Calculated properties

formula  symmetry  system  functional  remark  result
YFeCrSi$_2$ (yttrium iron chromium silicide)  I$\bar{4}$m2  -  PET-OMat-S (machine-learned potential)  without LO-TO splitting  highest-frequency Γ mode without LO–TO splitting 407 1/cm
Rb$_2$VCl$_4$Br$_2$  I4/mmm  barium dopant on a rubidium site, 1 of 8 replaced  DFT-PBEsol  -  substitution energy -2.92 eV
CdClI  -  sheet  HISS  -  ionization potential 7.45 eV
Ta-V-Mo compound TaVMo  -  (100) film, slab thickness of about 8 Å, indexed in the ordered cell, V atoms nearest the surface replaced with Nb  vdW-DF-cx  -  computed E$_g$ 0.00 eV
HfTiS$_4$ (hafnium titanium sulfide)  P2$_1$  -  GW (G₀W₀@r²SCAN)  -  computed E$_g$ 1.20 eV
Fe-Pt-In compound FePt$_{12}$In$_3$  P4/mmm  neutral vacant platinum site (site 3 of 5), simulation box of 32 atoms  PBEsol+DMFT  -  largest lasting magnetic moment of any d shell in the paramagnetic regime 3.046 Bohr magnetons; highest instantaneous on-site magnetic moment of the d electrons 3.173 Bohr magnetons
In$_3$GaP$_2$As$_2$  Fmm2  neutral vacant phosphorus site, 32-atom cell, μ$_i$ = μ$_i$(pure element)  SevenNet-l3i5 (machine-learned potential)  -  E$_f$ 2.17 eV
Mg$_2$CuNiGe$_2$ (magnesium copper nickel germanide)  -  (010) film, film thickness ca. 12 Å, Miller indices {001} in the underlying tetragonal lattice, Cd substitution at the outermost Mg positions  DFT-PBEsol  -  work function 4.32 eV
Y$_4$Cu$_4$O$_4$Se$_3$S  I4mm  -  MACE-MPA-0+D3(BJ) (machine-learned potential)  -  V/N 15.8 A^3/atom
Sc10Sb3Te3  P-62m  Cl substituting for Te, 1 in 6  DFT-r2SCAN  -  substitution energy 0.93 eV
Cd$_2$HgTe$_3$ (cadmium mercury telluride)  Pmn2$_1$  (100) facet, 4.6 Å thick film  DFT-HSE06  -  computed E$_g$ 2.43 eV
Mn2Ni3Si  P63/mmc  Zn substituting for Si, 1 in 6  PBEsol+DMFT  -  largest lasting magnetic moment of any d shell in the paramagnetic regime 3.651 Bohr magnetons; highest instantaneous on-site magnetic moment of the d electrons 3.785 Bohr magnetons
WPd12Sn3  P4/mmm  neutral W-on-Sn antisite (site 2 of 2), 32-atom cell, from the pure elements  SevenNet-l3i5 (machine-learned potential)  -  E$_f$ 2.01 eV
Fischer's salt (K$_3$CoN$_6$O$_{12}$)  -  neutral vacant potassium site (site 2 of 2), simulation box of 44 atoms  DSH  doubtful: the run may have ended in a false, metastable or unconverged electronic or spin state  computed largest gap near E$_F$ 5.382 eV; computed energy gap between occupied and unoccupied states 0.000 eV; maximum local spin moment 0.122 Bohr magnetons
Sr-Mg-Pd-Sn compound SrMgPd$_4$Sn$_2$  R$\bar{3}$m  (11$\bar{2}$0) facet, 9.0 Å thick film  DFT-r2SCAN  -  work function 3.96 eV
Mg-La-Zn-In compound MgLa$_2$Zn$_3$In$_4$  C222  silver dopant on an indium site (site 2 of 3), 1 of 12 replaced  DFT (LDA)  doubtful: it includes the strain energy of another functional's geometry  substitution energy 0.30 eV